A neutral Ta vacancy defect (VTa) (site 3 of 3) in Al2WTa5C4 in No. 164 (simulation box of 48 atoms) was studied in OFR2, where its density of states within about 0.4 eV of the Fermi level equals 0.368 states/eV per atom.
Within HISS, Ti3Ta5C8 in No. 160 is found to have a density of states within about 0.4 eV of the Fermi level of 0.222 states/eV per atom.
Zn incorporated on the Co sublattice (ZnCo) in CoPtO2 delafossite (1/7 substitution) was studied in r2SCAN+rVV10, where its density of states within about 0.4 eV of the Fermi level equals 0.259 states/eV per atom.
Within DFT-LDA, GaAuSc in No. 62 is found to have a density of states within about 0.4 eV of the Fermi level of 0.569 states/eV per atom.
Nb2HfSr3O9 in No. 123 was studied in GGA-PBEsol, where its density of states within about 0.4 eV of the Fermi level equals 0.170 states/eV per atom.
Ir incorporated on the Nb sublattice (IrNb) in 2H-niobium disulphide in No. 194 (1/8 substitution) was studied in HSEsol (remark: doubtful: the cells may differ in a second way, such as a distortion that only some of them made, so their differences needn't come from the stated change), where its density of states within about 0.4 eV of the Fermi level equals 0.280 states/eV per atom.
Within SCAN+rVV10, TaWCr4 in F-43m is found to have a density of states within about 0.4 eV of the Fermi level of 1.129 states/eV per atom.
Within mBEEF, Ga incorporated on the Si sublattice (GaSi) (site 2 of 3) in SnPt3La2Si4 in No. 21 (1/12 substitution) is found to have a density of states within about 0.4 eV of the Fermi level of 0.322 states/eV per atom.
Within HSE06 hybrid DFT, neutral antisite Co on the vanadium sublattice (Co_V) in CoV3Ta2 in No. 166 (simulation box of 24 atoms) is found to have a density of states within about 0.4 eV of the Fermi level of 0.742 states/eV per atom.
Within HSE06 hybrid DFT, Al2AuTi3 in No. 123 is found to have a density of states within about 0.4 eV of the Fermi level of 0.627 states/eV per atom.
Neutral antisite Fe on the Pt sublattice (FePt) in PtFe4Mo in No. 216 (simulation box of 24 atoms) was studied in r2SCAN+rVV10 (remark: doubtful), where its density of states within about 0.4 eV of the Fermi level equals 0.749 states/eV per atom, its spin polarisation near the Fermi level equals -28.17 %, its net spin moment of the cell equals 36.3 μB and its largest spin moment on one atom equals 3.091 μB.
Ca2PtPd3Al4 in P-4m2 was studied in HSE12s, where its density of states within about 0.4 eV of the Fermi level equals 0.383 states/eV per atom.
Within OFR2, RuLiO3 in No. 12 (remark: doubtful: the cell isn't fully relaxed) is found to have a density of states within about 0.4 eV of the Fermi level of 0.462 states/eV per atom.
A neutral V-on-Ti antisite (site 4 of 4) in Ti4TaV3Si8 in Pmm2 (32-atom cell) was studied in HSE06 hybrid DFT, where its density of states within about 0.4 eV of the Fermi level equals 0.422 states/eV per atom.
A neutral Ag vacancy defect (VAg) in AlZnAg2Sc4 in No. 166 (simulation box of 32 atoms) was studied in r2SCAN meta-GGA, where its density of states within about 0.4 eV of the Fermi level equals 0.801 states/eV per atom.
Within HSE06 hybrid DFT, a neutral Ge vacancy defect (VGe) in ordered Hf0.5Zr0.5Ge in No. 166 (simulation box of 52 atoms) is found to have a density of states within about 0.4 eV of the Fermi level of 0.208 states/eV per atom.